DFT results

According to DFT-r2SCAN, the point defect Au_{Al} in beta1-AlCu3 (on 1 of 8 sublattice sites) has a unit cell dimension a of 5.804 angstrom, a mean dopant-site bond length (CN = 8) of 2.573 angstrom and an atomic volume change ΔΩ/Ω_0 of 1.156 %.
At the DFT-r2SCAN level, Ge2SiC (Pm) shows a unit cell dimension a of 6.258 angstrom, a lattice parameter b of 3.535 angstrom and a c-axis lattice parameter of 8.655 angstrom.
According to r²SCAN+D3(BJ), the point defect As_{Te} (site 3 of 3) in Hf2Se3Te3Ti (No. 156) (on 1 of 12 sublattice sites) has a unit cell dimension a of 3.780 angstrom, a c-axis lattice parameter of 19.40 angstrom, a mean dopant-site bond length (CN = 3) of 2.510 angstrom and an atomic volume change ΔΩ/Ω_0 of -0.764 %.
At the DFT-r2SCAN level, IrO2 (No. 205) shows a unit cell dimension a of 4.902 angstrom.
According to DFT-r2SCAN, Fe4Ni3Pd2Pt (No. 99) has a unit cell dimension a of 2.648 angstrom and a c-axis lattice parameter of 18.00 angstrom.
According to DFT-r2SCAN, NiPPd (No. 129) has a unit cell dimension a of 3.631 angstrom, a c-axis lattice parameter of 5.839 angstrom, a density of 8.459 g/cm^3, an average nearest-neighbor distance of 2.275 angstrom and a shortest interatomic distance of 2.258 angstrom.
At the r²SCAN+D3(BJ) level, Ge substituting for Mo in 3R-MoS2 (R3m) (1 in 16) shows a unit cell dimension a of 3.199 angstrom, a c-axis lattice parameter of 18.27 angstrom, a mean dopant-site bond length (CN = 6) of 2.425 angstrom and an atomic volume change ΔΩ/Ω_0 of 0.823 %.
At the DFT-r2SCAN level, the point defect As_{Ge} in GeHf2 (No. 140) (on 1 of 8 sublattice sites) shows a unit cell dimension a of 6.585 angstrom, a c-axis lattice parameter of 5.301 angstrom, a mean dopant-site bond length (CN = 10) of 2.792 angstrom and an atomic volume change ΔΩ/Ω_0 of -0.195 %.
According to DFT-r2SCAN, the point defect Si_{Te} (4-fold site) in Ga2Te5 (No. 87) (on 1 of 20 sublattice sites) has a unit cell dimension a of 8.093 angstrom, a c-axis lattice parameter of 6.903 angstrom, a mean dopant-site bond length (CN = 4) of 2.910 angstrom and an atomic volume change ΔΩ/Ω_0 of -1.477 %.
According to DFT-r2SCAN, NTa2Zr (No. 129) has a unit cell dimension a of 3.323 angstrom, a c-axis lattice parameter of 11.15 angstrom, a density of 12.60 g/cm^3, an average nearest-neighbor distance of 2.306 angstrom and a shortest interatomic distance of 2.094 angstrom.
According to DFT-PBEsol, AlFeIrMn (No. 216) has a unit cell dimension a of 5.896 angstrom, a density of 10.69 g/cm^3, an average nearest-neighbor distance of 2.553 angstrom and an average nearest-neighbor distance around Al (CN = 8) of 2.553 angstrom.
At the HSE06+D3 level, InSe2 (No. 12) shows a unit cell dimension a of 7.297 angstrom, a lattice parameter b of 3.905 angstrom, a c-axis lattice parameter of 11.16 angstrom, a density of 5.733 g/cm^3, an average nearest-neighbor distance of 2.542 angstrom and a β (conventional cell) of 96.33 degrees.
According to DFT-r2SCAN, NiCuGa4 (Fmmm) (remark: doubtful: the k-mesh, or the interpolation on it, may be too coarse) has a unit cell dimension a of 8.327 angstrom, a lattice parameter b of 8.396 angstrom and a c-axis lattice parameter of 10.02 angstrom.
According to r²SCAN+D3(BJ), Cd substituting for Ga (site 2 of 4) in delta-GaSe (P63mc) (4.17% Cd) has a unit cell dimension a of 3.780 angstrom, a c-axis lattice parameter of 31.78 angstrom, a mean dopant-site bond length (CN = 4) of 2.591 angstrom and an atomic volume change ΔΩ/Ω_0 of 0.049 %.
At the DFT-r2SCAN level, the point defect Sb_{Cu} in stannite Cu2SiTe4Zn (on 1 of 8 sublattice sites) shows a unit cell dimension a of 6.088 angstrom, a c-axis lattice parameter of 12.04 angstrom, a mean dopant-site bond length (CN = 4) of 2.970 angstrom and an atomic volume change ΔΩ/Ω_0 of 4.965 %.
Measurements on BaMoO4 (scheelite, I41/a) find a density of 4.87 g/cm³ (X-ray density, X-ray diffraction). At the DFT-HSE06 level, BaMoO4 (No. 11) shows a unit cell dimension a of 4.768 angstrom, a lattice parameter b of 5.910 angstrom, a c-axis lattice parameter of 7.589 angstrom, a density of 4.641 g/cm^3, an average nearest-neighbor distance of 1.893 angstrom and a β (conventional cell) of 95.90 degrees.